the reaction Cu(P(CH3)3)(acac)* → Cu(acac)* + P(CH3)3* on Al-terminated θ-CuAl2(001) precovered with 2.7 CH3CH(CH2)CH3 per nm², 1.83 nm² cell, acac: acetylacetonate by harmonic transition-state theory on optB88-vdW//rev-vdW-DF2 (remark: the same calculation in rev-vdW-DF2 missed its lab check on clean surfaces' barriers; the surface itself rearranges; a bond is so stretched that an adsorbate may be little more than its pieces; the layer rearranges into a higher form than its reference, and a lower one may exist; an adsorbed state may be short-lived; it may split as it lands; the saddle has no imaginary mode on a rigid slab; the search may have missed a lower arrangement of the layer; may be too fast, as any rise to the separated fragments isn't counted; further bonds break past the saddle) → log10 of the forward rate constant in s⁻¹ (200 °C) 3.0, log10 of the forward rate constant in s⁻¹ (300 °C) 4.7, log10 of the forward rate constant in s⁻¹ (400 °C) 5.8
the reaction Ru(C6H6)(chd)* → Ru(chd)* + C6H6* on Ru(10-15) precovered with 11.8 H per nm², 1.69 nm² cell, chd: 1,3-cyclohexadiene by harmonic transition-state theory on r2SCAN+rVV10//rev-vdW-DF2 (remark: the same calculation in rev-vdW-DF2 missed its lab check on clean surfaces' barriers; an adsorbate's ring lies on the surface, and has nearly left its metal; may be too fast, as any rise to the separated fragments isn't counted) → log10 of the forward rate constant in s⁻¹ (200 °C) 8.4, log10 of the forward rate constant in s⁻¹ (300 °C) 9.3, log10 of the forward rate constant in s⁻¹ (400 °C) 10.0
dissociation of adsorbed CF₃CHO into adsorbed CF₃CO and H on Rh(100) by harmonic transition-state theory on rev-vdW-DF2 (remark: this method missed its lab check on barriers) → log10 of the forward rate constant in s⁻¹ (200 °C) 12.8, log10 of the forward rate constant in s⁻¹ (300 °C) 12.9, log10 of the forward rate constant in s⁻¹ (400 °C) 12.9, log10 of the backward rate constant in s⁻¹ (300 °C, per site at unit coverages) 6.0, log10 of the reaction probability per collision from the gas (300 °C) 0.0
reaction Zr(CH3CH(CH2)CH3)Cp2Cl* → ZrCp2Cl* + CH3CH(CH2)CH3* on Al-terminated D023-ZrAl3(110) by harmonic transition-state theory on optB88-vdW//rev-vdW-DF2 (remark: the same calculation in rev-vdW-DF2 missed its lab check on barriers; the saddle is mainly another motion than the bond's breaking) → log10 of the forward rate constant in s⁻¹ (200 °C) 7.1, log10 of the forward rate constant in s⁻¹ (300 °C) 8.0, log10 of the forward rate constant in s⁻¹ (400 °C) 8.6, log10 of the backward rate constant in s⁻¹ (300 °C, per site at unit coverages) 0.9
Si₂H₆* dissociation to 2 SiH₃* on the Mo(321) surface covered with 3.6 N(CH₃)₂ per nm², simulation cell of 1.11 nm² in the surface plane by harmonic transition-state theory on RPBE//rev-vdW-DF2 (remark: an adsorbed state may be short-lived; only a state on top of the layer, and a chemisorbed one may have been missed; it may split as it lands; the layer rearranges into a higher form than its reference, and a lower one may exist; getting through the layer probably has a higher barrier; only an estimate, as no saddle converged; the reactant is unbound in this method, so this means little) → log10 of the forward rate constant in s⁻¹ (200 °C) -6.8, log10 of the forward rate constant in s⁻¹ (300 °C) -3.9, log10 of the forward rate constant in s⁻¹ (400 °C) -1.8
reaction Ir(CH2CHCHCH2)(Cp)* → Ir(Cp)* + CH2CHCHCH2* on Ir(211) precovered with 7.7 CO per nm², simulation cell of 1.82 nm² in the surface plane by harmonic transition-state theory on RPBE//rev-vdW-DF2 (remark: the saddle has no imaginary mode on a rigid slab; may be too fast, as any rise to the separated fragments isn't counted; the reactant is unbound in this method, so this means little) → log10 of the forward rate constant in s⁻¹ (200 °C) 7.8, log10 of the forward rate constant in s⁻¹ (300 °C) 8.7, log10 of the forward rate constant in s⁻¹ (400 °C) 9.3
dissociation of SiI₂N(CH₃)₂* into SiIN(CH₃)₂* and I* on the Si-terminated HfSi(210) surface (lattice parameters b < c < a) by harmonic transition-state theory on r2SCAN+rVV10//rev-vdW-DF2 (remark: the same calculation in rev-vdW-DF2 missed its lab check on barriers; no saddle, as the path falls straight to the products) → log10 of the forward rate constant in s⁻¹ (200 °C) 11.3, log10 of the forward rate constant in s⁻¹ (300 °C) 11.5, log10 of the forward rate constant in s⁻¹ (400 °C) 11.7, log10 of the backward rate constant in s⁻¹ (300 °C, per site at unit coverages) 8.8
decomposition of chemisorbed or physisorbed SiClI to surface-bound SiCl and I on Co/Si-terminated CoSi₂(110) by harmonic transition-state theory on rev-vdW-DF2 (remark: this method missed its lab check on barriers) → log10 of the forward rate constant in s⁻¹ (200 °C) 10.4, log10 of the forward rate constant in s⁻¹ (300 °C) 10.8, log10 of the forward rate constant in s⁻¹ (400 °C) 11.0, log10 of the backward rate constant in s⁻¹ (300 °C, per site at unit coverages) 5.1
dissociation of adsorbed SiH₃CH₃ into adsorbed CH₃ and SiH₃ on the Co/Si-terminated CoSi(100) surface bearing 3.4 CO per nm², simulation cell of 1.17 nm² in the surface plane by harmonic transition-state theory on RPBE//rev-vdW-DF2 → log10 of the forward rate constant in s⁻¹ (200 °C) 0.3, log10 of the forward rate constant in s⁻¹ (300 °C) 2.5, log10 of the forward rate constant in s⁻¹ (400 °C) 4.1, log10 of the backward rate constant in s⁻¹ (300 °C, per site at unit coverages) 3.3, log10 of the reaction probability per collision from the gas (300 °C, if the layer doesn't block it) -9.2
C₂H₅* → CH₃CH* + H* on the Si/Ti-terminated C54-TiSi₂(131) surface (lattice parameters a < b < c) by harmonic transition-state theory on r2SCAN+rVV10//rev-vdW-DF2 (remark: the same calculation in rev-vdW-DF2 missed its lab check on barriers) → log10 of the forward rate constant in s⁻¹ (200 °C) 6.0, log10 of the forward rate constant in s⁻¹ (300 °C) 7.1, log10 of the forward rate constant in s⁻¹ (400 °C) 8.0, log10 of the backward rate constant in s⁻¹ (300 °C, per site at unit coverages) 5.5
HCO* → CO* + H* on Si-terminated ZrSi₂(021) (c < a < b) by harmonic transition-state theory on optB88-vdW//rev-vdW-DF2 (remark: the same calculation in rev-vdW-DF2 missed its lab check on barriers) → log10 of the forward rate constant in s⁻¹ (200 °C) 3.5, log10 of the forward rate constant in s⁻¹ (300 °C) 5.2, log10 of the forward rate constant in s⁻¹ (400 °C) 6.4, log10 of the backward rate constant in s⁻¹ (300 °C, per site at unit coverages) 2.6
the reaction AlH3(N(CH3)3)* → AlH2(N(CH3)3)* + H* on Al-terminated RuAl(100) precovered with 5.6 Cl per nm², 1.07 nm² cell by harmonic transition-state theory on r2SCAN+rVV10//rev-vdW-DF2 (remark: the same calculation in rev-vdW-DF2 missed its lab check on clean surfaces' barriers; the search may have missed a lower arrangement of the layer; may be too fast, as any rise to the separated fragments isn't counted) → log10 of the forward rate constant in s⁻¹ (200 °C) 7.8, log10 of the forward rate constant in s⁻¹ (300 °C) 8.7, log10 of the forward rate constant in s⁻¹ (400 °C) 9.3